Calculated properties

[r²SCAN] Hf2GeSb (R3m), neutral N interstitial, 28-atom cell: D(E) averaged from about 0.4 eV below to about 0.4 eV above E_F = 0.418 states/eV per atom
[r²SCAN] BaBiCaCuO5 (#99) (remark: doubtful): D(E) averaged from about 0.4 eV below to about 0.4 eV above E_F = 0.198 states/eV per atom
[SOGGA] TiCrAs (P-62m), neutral Cr-on-As antisite (next to 3 Cr and 6 Ti), 27-atom cell: D(E) averaged from about 0.4 eV below to about 0.4 eV above E_F = 0.681 states/eV per atom
[HSE06] Nb4S2Se2Ta (#12): D(E) averaged from about 0.4 eV below to about 0.4 eV above E_F = 0.392 states/eV per atom
[rev-vdW-DF2] Ag3Al4Ba2Ga (#115): D(E) averaged from about 0.4 eV below to about 0.4 eV above E_F = 0.568 states/eV per atom
[SOGGA] ScZr2PdCu2Al3 (Amm2), Au substituting for Pd, 1 in 4: D(E) averaged from about 0.4 eV below to about 0.4 eV above E_F = 0.638 states/eV per atom
[r²SCAN+SOC] C5Hf2MoTi2 (#166), neutral Hf monovacancy, 40-atom cell: D(E) averaged from about 0.4 eV below to about 0.4 eV above E_F = 0.273 states/eV per atom
[HISS] Ag12In6Sn (#148), neutral antisite Sn on the Ag sublattice (10-fold site), 38-atom cell: D(E) averaged from about 0.4 eV below to about 0.4 eV above E_F = 0.240 states/eV per atom
[LDA] AlLa12Sn3 (#123): D(E) averaged from about 0.4 eV below to about 0.4 eV above E_F = 1.122 states/eV per atom
[r²SCAN] AgGa7 (#225) (remark: doubtful): D(E) averaged from about 0.4 eV below to about 0.4 eV above E_F = 0.359 states/eV per atom
[MS1] NTi3Zn (#63): D(E) averaged from about 0.4 eV below to about 0.4 eV above E_F = 0.658 states/eV per atom
[HSE06] Co3PtSc2 (#194): D(E) averaged from about 0.4 eV below to about 0.4 eV above E_F = 0.406 states/eV per atom, spin polarisation in the vicinity of the Fermi level = -17.64 %, largest local magnetic moment (spin contribution) = 1.862 μ_B
[HSE06] La2Au3Zn6 (P31m), neutral Au-on-La antisite, 33-atom cell: D(E) averaged from about 0.4 eV below to about 0.4 eV above E_F = 0.422 states/eV per atom
[HSE06+D3(BJ)] INpO (#129), Te substituting for I, 1 in 8 (remark: doubtful): D(E) averaged from about 0.4 eV below to about 0.4 eV above E_F = 0.323 states/eV per atom, spin polarisation in the vicinity of the Fermi level = 99.96 %
[PBEsol] Cu3Pd13 (#38): D(E) averaged from about 0.4 eV below to about 0.4 eV above E_F = 1.434 states/eV per atom
[HSE06] Ag5CuSn2 (#42), Ni substituting for Ag (site 2 of 5), 1 in 20: D(E) averaged from about 0.4 eV below to about 0.4 eV above E_F = 0.260 states/eV per atom
[PBEsol] Cu3Au-type InPt3, Sn substituting for Pt, 1 in 24: D(E) averaged from about 0.4 eV below to about 0.4 eV above E_F = 0.520 states/eV per atom
[r²SCAN] Ir5RhTi2 (#139): D(E) averaged from about 0.4 eV below to about 0.4 eV above E_F = 0.735 states/eV per atom, excess enthalpy over a mechanical mixture of Pm-3m TiIr3 and Pm-3m TiRh3 = -2.504 meV per atom
[r²SCAN] Cu5In (#189), Cd substituting for In, 1 in 6: D(E) averaged from about 0.4 eV below to about 0.4 eV above E_F = 0.256 states/eV per atom
[optB86b-vdW] AlCuPdRh (#216), neutral antisite Rh on the Pd sublattice, 32-atom cell: D(E) averaged from about 0.4 eV below to about 0.4 eV above E_F = 0.484 states/eV per atom
[r²SCAN+SOC] Bi2InSr (#123), neutral In monovacancy, 32-atom cell: D(E) averaged from about 0.4 eV below to about 0.4 eV above E_F = 0.446 states/eV per atom
[PBEsol] Pt5Rh2Ru7 (#156), Fe substituting for Rh (next to 3 Pt, 6 Rh and 3 Ru), 16.7% Fe: D(E) averaged from about 0.4 eV below to about 0.4 eV above E_F = 1.124 states/eV per atom, spin polarisation in the vicinity of the Fermi level = 2.15 %, largest local magnetic moment (spin contribution) = 2.661 μ_B
[rVV10] Hf3VS8 (P2/m): D(E) averaged from about 0.4 eV below to about 0.4 eV above E_F = 0.301 states/eV per atom, spin polarisation in the vicinity of the Fermi level = 76.39 %, largest local magnetic moment (spin contribution) = 1.087 μ_B
[optB88-vdW] Au4Mg3Pd2Zn3 (#44): D(E) averaged from about 0.4 eV below to about 0.4 eV above E_F = 0.288 states/eV per atom